Relaxed structures from a DFT study of CHC(O)CHCC adsorbed on Rh(100)

They can include metastable forms and reference structures, such as a clean host or a free molecule. Learned potentials proposed many of the starting structures, and made any amorphous part.

A slab (C5H2ORh80), relaxed in rev-vdW-DF2 with the first 48 atoms held:
88
Lattice="10.7803 0 0 0 10.7803 0 0 0 25" pbc="T T F"
Rh 0 0 6
Rh 2.695 0 6
Rh 5.39 0 6
Rh 8.085 0 6
Rh 0 2.695 6
Rh 2.695 2.695 6
Rh 5.39 2.695 6
Rh 8.085 2.695 6
Rh 0 5.39 6
Rh 2.695 5.39 6
Rh 5.39 5.39 6
Rh 8.085 5.39 6
Rh 0 8.085 6
Rh 2.695 8.085 6
Rh 5.39 8.085 6
Rh 8.085 8.085 6
Rh 1.347 1.347 7.906
Rh 4.043 1.347 7.906
Rh 6.738 1.347 7.906
Rh 9.433 1.347 7.906
Rh 1.347 4.043 7.906
Rh 4.043 4.043 7.906
Rh 6.738 4.043 7.906
Rh 9.433 4.043 7.906
Rh 1.347 6.738 7.906
Rh 4.043 6.738 7.906
Rh 6.738 6.738 7.906
Rh 9.433 6.738 7.906
Rh 1.347 9.433 7.906
Rh 4.043 9.433 7.906
Rh 6.738 9.433 7.906
Rh 9.433 9.433 7.906
Rh 0 0 9.811
Rh 2.695 0 9.811
Rh 5.39 0 9.811
Rh 8.085 0 9.811
Rh 0 2.695 9.811
Rh 2.695 2.695 9.811
Rh 5.39 2.695 9.811
Rh 8.085 2.695 9.811
Rh 0 5.39 9.811
Rh 2.695 5.39 9.811
Rh 5.39 5.39 9.811
Rh 8.085 5.39 9.811
Rh 0 8.085 9.811
Rh 2.695 8.085 9.811
Rh 5.39 8.085 9.811
Rh 8.085 8.085 9.811
Rh 4.039 1.345 11.74
Rh 6.731 1.356 11.73
Rh 9.431 1.352 11.728
Rh 1.349 4.045 11.735
Rh 4.049 4.032 11.738
Rh 9.423 4.042 11.734
Rh 1.335 6.748 11.703
Rh 4.045 6.744 11.724
Rh 6.742 6.732 11.71
Rh 9.429 6.729 11.72
Rh 1.356 9.446 11.737
Rh 4.032 9.433 11.735
Rh 6.756 9.412 11.701
Rh 9.439 9.43 11.713
Rh 1.363 1.342 11.759
Rh 6.716 4.038 11.753
Rh 10.75 2.696 13.546
Rh 10.773 5.402 13.548
Rh 2.68 8.07 13.537
Rh 5.412 8.093 13.537
Rh 8.088 8.081 13.543
Rh 10.771 8.081 13.545
Rh 5.418 10.74 13.549
Rh 8.093 10.762 13.532
Rh 8.081 2.688 13.557
Rh 2.661 5.44 13.643
Rh 8.088 5.394 13.553
Rh 10.751 10.769 13.55
Rh 2.598 2.688 13.666
Rh 5.433 5.417 13.662
Rh 2.661 10.713 13.689
Rh 5.448 2.606 13.891
C 4.043 4.648 14.751
C 3.994 3.329 15.144
C 5.056 1.021 15.169
C 3.613 1.036 15.574
C 3.102 2.393 15.743
O 2.933 10.748 15.802
H 5.771 0.888 16
H 2.287 2.636 16.429

A slab (C5H2ORh80), relaxed in rev-vdW-DF2 with the first 48 atoms held:
88
Lattice="10.7803 0 0 0 10.7803 0 0 0 25" pbc="T T F"
Rh 0 0 6
Rh 2.695 0 6
Rh 5.39 0 6
Rh 8.085 0 6
Rh 0 2.695 6
Rh 2.695 2.695 6
Rh 5.39 2.695 6
Rh 8.085 2.695 6
Rh 0 5.39 6
Rh 2.695 5.39 6
Rh 5.39 5.39 6
Rh 8.085 5.39 6
Rh 0 8.085 6
Rh 2.695 8.085 6
Rh 5.39 8.085 6
Rh 8.085 8.085 6
Rh 1.347 1.347 7.906
Rh 4.043 1.347 7.906
Rh 6.738 1.347 7.906
Rh 9.433 1.347 7.906
Rh 1.347 4.043 7.906
Rh 4.043 4.043 7.906
Rh 6.738 4.043 7.906
Rh 9.433 4.043 7.906
Rh 1.347 6.738 7.906
Rh 4.043 6.738 7.906
Rh 6.738 6.738 7.906
Rh 9.433 6.738 7.906
Rh 1.347 9.433 7.906
Rh 4.043 9.433 7.906
Rh 6.738 9.433 7.906
Rh 9.433 9.433 7.906
Rh 0 0 9.811
Rh 2.695 0 9.811
Rh 5.39 0 9.811
Rh 8.085 0 9.811
Rh 0 2.695 9.811
Rh 2.695 2.695 9.811
Rh 5.39 2.695 9.811
Rh 8.085 2.695 9.811
Rh 0 5.39 9.811
Rh 2.695 5.39 9.811
Rh 5.39 5.39 9.811
Rh 8.085 5.39 9.811
Rh 0 8.085 9.811
Rh 2.695 8.085 9.811
Rh 5.39 8.085 9.811
Rh 8.085 8.085 9.811
Rh 1.344 1.349 11.724
Rh 4.048 1.342 11.731
Rh 6.733 1.342 11.736
Rh 9.431 1.351 11.737
Rh 1.342 4.037 11.713
Rh 4.037 4.04 11.729
Rh 6.741 4.043 11.736
Rh 9.424 4.045 11.746
Rh 1.345 6.739 11.725
Rh 4.03 6.737 11.737
Rh 6.722 6.738 11.738
Rh 9.421 6.737 11.722
Rh 1.358 9.443 11.707
Rh 4.051 9.425 11.74
Rh 6.738 9.429 11.731
Rh 9.444 9.44 11.723
Rh 0.012 0.005 13.549
Rh 2.694 0.002 13.549
Rh 2.687 2.691 13.549
Rh 2.659 5.371 13.538
Rh 2.68 8.107 13.541
Rh 8.083 10.775 13.548
Rh 0.008 2.699 13.553
Rh 5.379 2.693 13.553
Rh 8.078 2.664 13.553
Rh 5.336 5.376 13.614
Rh 0.035 8.125 13.643
Rh 8.066 8.144 13.631
Rh 5.387 10.759 13.56
Rh 8.01 5.277 13.702
Rh 10.775 5.39 13.654
Rh 5.397 8.057 13.658
C 9.764 6.799 14.615
C 8.461 6.81 15.093
C 5.246 6.708 15.173
H 4.266 6.836 15.67
C 7.649 5.901 15.801
C 6.228 6.198 16.169
H 8.134 5.217 16.507
O 5.845 5.921 17.303

A slab (C5H2ORh80), relaxed in rev-vdW-DF2 with the first 48 atoms held:
88
Lattice="10.7803 0 0 0 10.7803 0 0 0 25" pbc="T T F"
Rh 0 0 6
Rh 2.695 0 6
Rh 5.39 0 6
Rh 8.085 0 6
Rh 0 2.695 6
Rh 2.695 2.695 6
Rh 5.39 2.695 6
Rh 8.085 2.695 6
Rh 0 5.39 6
Rh 2.695 5.39 6
Rh 5.39 5.39 6
Rh 8.085 5.39 6
Rh 0 8.085 6
Rh 2.695 8.085 6
Rh 5.39 8.085 6
Rh 8.085 8.085 6
Rh 1.347 1.347 7.906
Rh 4.043 1.347 7.906
Rh 6.738 1.347 7.906
Rh 9.433 1.347 7.906
Rh 1.347 4.043 7.906
Rh 4.043 4.043 7.906
Rh 6.738 4.043 7.906
Rh 9.433 4.043 7.906
Rh 1.347 6.738 7.906
Rh 4.043 6.738 7.906
Rh 6.738 6.738 7.906
Rh 9.433 6.738 7.906
Rh 1.347 9.433 7.906
Rh 4.043 9.433 7.906
Rh 6.738 9.433 7.906
Rh 9.433 9.433 7.906
Rh 0 0 9.811
Rh 2.695 0 9.811
Rh 5.39 0 9.811
Rh 8.085 0 9.811
Rh 0 2.695 9.811
Rh 2.695 2.695 9.811
Rh 5.39 2.695 9.811
Rh 8.085 2.695 9.811
Rh 0 5.39 9.811
Rh 2.695 5.39 9.811
Rh 5.39 5.39 9.811
Rh 8.085 5.39 9.811
Rh 0 8.085 9.811
Rh 2.695 8.085 9.811
Rh 5.39 8.085 9.811
Rh 8.085 8.085 9.811
Rh 4.045 1.343 11.721
Rh 6.751 1.323 11.746
Rh 9.438 1.349 11.744
Rh 1.351 1.358 11.715
Rh 1.34 4.042 11.725
Rh 4.038 4.035 11.715
Rh 6.749 4.034 11.747
Rh 1.328 6.74 11.729
Rh 4.028 6.731 11.721
Rh 6.731 6.718 11.729
Rh 9.423 6.724 11.722
Rh 1.355 9.443 11.712
Rh 4.04 9.436 11.719
Rh 6.729 9.428 11.726
Rh 9.436 9.436 11.721
Rh 9.422 4.051 11.77
Rh 2.708 0.011 13.545
Rh 2.69 2.702 13.547
Rh 2.678 5.386 13.543
Rh 5.347 5.373 13.544
Rh 2.702 8.086 13.54
Rh 5.351 8.073 13.526
Rh 0.061 0.043 13.629
Rh 8.08 2.644 13.566
Rh 0.017 2.72 13.558
Rh 5.378 2.682 13.551
Rh 8.002 8.025 13.599
Rh 5.375 10.776 13.555
Rh 8.017 5.308 13.664
Rh 10.74 5.449 13.666
Rh 8.043 10.774 13.739
Rh 0.069 8.089 13.752
C 9.805 9.548 14.636
C 10.204 6.762 15.144
C 8.561 9.358 15.196
C 8.754 6.858 15.499
O 8.108 5.737 15.703
C 8.027 8.128 15.715
H 0.093 6.635 16.017
H 7.071 8.078 16.24

A slab (C5H2ORh80), relaxed in rev-vdW-DF2 with the first 48 atoms held:
88
Lattice="10.7803 0 0 0 10.7803 0 0 0 25" pbc="T T F"
Rh 0 0 6
Rh 2.695 0 6
Rh 5.39 0 6
Rh 8.085 0 6
Rh 0 2.695 6
Rh 2.695 2.695 6
Rh 5.39 2.695 6
Rh 8.085 2.695 6
Rh 0 5.39 6
Rh 2.695 5.39 6
Rh 5.39 5.39 6
Rh 8.085 5.39 6
Rh 0 8.085 6
Rh 2.695 8.085 6
Rh 5.39 8.085 6
Rh 8.085 8.085 6
Rh 1.347 1.347 7.906
Rh 4.043 1.347 7.906
Rh 6.738 1.347 7.906
Rh 9.433 1.347 7.906
Rh 1.347 4.043 7.906
Rh 4.043 4.043 7.906
Rh 6.738 4.043 7.906
Rh 9.433 4.043 7.906
Rh 1.347 6.738 7.906
Rh 4.043 6.738 7.906
Rh 6.738 6.738 7.906
Rh 9.433 6.738 7.906
Rh 1.347 9.433 7.906
Rh 4.043 9.433 7.906
Rh 6.738 9.433 7.906
Rh 9.433 9.433 7.906
Rh 0 0 9.811
Rh 2.695 0 9.811
Rh 5.39 0 9.811
Rh 8.085 0 9.811
Rh 0 2.695 9.811
Rh 2.695 2.695 9.811
Rh 5.39 2.695 9.811
Rh 8.085 2.695 9.811
Rh 0 5.39 9.811
Rh 2.695 5.39 9.811
Rh 5.39 5.39 9.811
Rh 8.085 5.39 9.811
Rh 0 8.085 9.811
Rh 2.695 8.085 9.811
Rh 5.39 8.085 9.811
Rh 8.085 8.085 9.811
Rh 6.742 1.342 11.71
Rh 9.428 1.338 11.72
Rh 1.334 1.358 11.703
Rh 4.044 1.353 11.725
Rh 4.032 4.042 11.735
Rh 6.755 4.021 11.701
Rh 9.438 4.039 11.713
Rh 1.356 4.056 11.737
Rh 4.039 6.734 11.74
Rh 6.731 6.746 11.73
Rh 9.43 6.742 11.728
Rh 1.348 9.435 11.735
Rh 4.049 9.422 11.739
Rh 9.422 9.431 11.734
Rh 1.363 6.732 11.758
Rh 6.715 9.428 11.753
Rh 10.773 0.011 13.548
Rh 2.68 2.679 13.537
Rh 5.412 2.702 13.537
Rh 8.088 2.69 13.543
Rh 10.771 2.69 13.545
Rh 5.417 5.349 13.549
Rh 8.092 5.372 13.532
Rh 10.75 5.379 13.55
Rh 10.749 8.086 13.545
Rh 2.66 0.049 13.643
Rh 8.088 0.004 13.553
Rh 8.08 8.077 13.557
Rh 5.432 0.026 13.662
Rh 2.66 5.322 13.688
Rh 2.597 8.078 13.664
Rh 5.446 7.995 13.893
C 4.041 10.037 14.751
C 3.99 8.719 15.145
C 5.051 6.408 15.169
C 3.607 6.425 15.572
C 3.097 7.782 15.741
O 2.926 5.358 15.801
H 5.764 6.274 16.003
H 2.279 8.025 16.424

A slab (C5H2ORh80), relaxed in rev-vdW-DF2 with the first 48 atoms held:
88
Lattice="10.7803 0 0 0 10.7803 0 0 0 25" pbc="T T F"
Rh 0 0 6
Rh 2.695 0 6
Rh 5.39 0 6
Rh 8.085 0 6
Rh 0 2.695 6
Rh 2.695 2.695 6
Rh 5.39 2.695 6
Rh 8.085 2.695 6
Rh 0 5.39 6
Rh 2.695 5.39 6
Rh 5.39 5.39 6
Rh 8.085 5.39 6
Rh 0 8.085 6
Rh 2.695 8.085 6
Rh 5.39 8.085 6
Rh 8.085 8.085 6
Rh 1.347 1.347 7.906
Rh 4.043 1.347 7.906
Rh 6.738 1.347 7.906
Rh 9.433 1.347 7.906
Rh 1.347 4.043 7.906
Rh 4.043 4.043 7.906
Rh 6.738 4.043 7.906
Rh 9.433 4.043 7.906
Rh 1.347 6.738 7.906
Rh 4.043 6.738 7.906
Rh 6.738 6.738 7.906
Rh 9.433 6.738 7.906
Rh 1.347 9.433 7.906
Rh 4.043 9.433 7.906
Rh 6.738 9.433 7.906
Rh 9.433 9.433 7.906
Rh 0 0 9.811
Rh 2.695 0 9.811
Rh 5.39 0 9.811
Rh 8.085 0 9.811
Rh 0 2.695 9.811
Rh 2.695 2.695 9.811
Rh 5.39 2.695 9.811
Rh 8.085 2.695 9.811
Rh 0 5.39 9.811
Rh 2.695 5.39 9.811
Rh 5.39 5.39 9.811
Rh 8.085 5.39 9.811
Rh 0 8.085 9.811
Rh 2.695 8.085 9.811
Rh 5.39 8.085 9.811
Rh 8.085 8.085 9.811
Rh 4.043 1.345 11.715
Rh 6.729 1.341 11.721
Rh 9.441 1.348 11.731
Rh 1.331 4.039 11.741
Rh 4.045 4.04 11.728
Rh 6.729 4.047 11.725
Rh 9.427 4.042 11.744
Rh 1.349 6.729 11.745
Rh 4.048 6.749 11.704
Rh 6.741 6.738 11.722
Rh 9.442 6.73 11.735
Rh 1.346 9.434 11.736
Rh 4.035 9.437 11.723
Rh 6.735 9.432 11.715
Rh 9.438 9.433 11.727
Rh 1.345 1.364 11.751
Rh 5.4 2.685 13.549
Rh 5.387 5.409 13.539
Rh 5.391 8.09 13.546
Rh 8.077 8.096 13.548
Rh 5.385 10.779 13.546
Rh 8.07 10.762 13.537
Rh 8.062 2.684 13.574
Rh 2.742 5.427 13.648
Rh 8.048 5.41 13.554
Rh 2.707 8.091 13.55
Rh 10.777 8.099 13.551
Rh 2.701 10.778 13.553
Rh 10.777 10.766 13.554
Rh 2.711 2.662 13.656
Rh 10.711 5.468 13.706
Rh 10.696 2.601 13.866
C 1.89 4.058 14.713
C 0.58 4.063 15.132
C 9.152 2.76 15.24
C 10.381 4.845 15.793
H 8.974 1.896 15.904
C 9.117 4.082 15.978
H 10.621 5.651 16.493
O 8.191 4.413 16.709
